Compound & System & Method & Remark & Minimum Xe ion energy to give the threshold recoil (for any lasting damage) [eV] & Minimum electron energy to give the threshold recoil (for any lasting damage) [keV] \\
\hline
AlF3 & primary F recoil, α-AlF3, 2 Al neighbours, 176-atom supercell at 0 K, PKA direction ≈3° from [10-10], 49° from the closest bond direction, impact parameter 0.3 Å with the F atom 5.0 Å ahead & r2SCAN molecular dynamics & not checked against measurements; from the kinematics of one head-on collision with a free atom & 64.3 & 205 \\